Calculated properties

Formula, Theory, Remark, Result
aqueous equilibrium [CrO2F3]⁻ + HF ⇌ [CrOF4(OH)]⁻, ωB97M-V/C-PCM//B3LYP-D4 with no outer waters, "not checked against measurements, and ωB97M-V/SMD's mean absolute error on binding constants is 8.1 log units", logarithm of the equilibrium constant (log_10 K) at 25 °C -22.8
N(CH3)2 on Si-terminated NiSi2(111), RPBE//rev-vdW-DF2, the same calculation in rev-vdW-DF2 missed its lab check, "formation energy relative to CH4(g), NH3(g) and H2(g) 1.89 eV"